- Ni₂CuFe₃Ge₂ [Fmmm]: PET-OMat-S (machine-learned potential) cell volume per atom 11.9 Å3/atom
- AlRu₂Sc₂ [Immm], (001) plane strained biaxially by +1.6%, remaining dimensions unchanged: PET-OMat-S (machine-learned potential) (remark: without LO-TO splitting) highest phonon wavenumber at q = 0 (without LO–TO splitting) 346 1/cm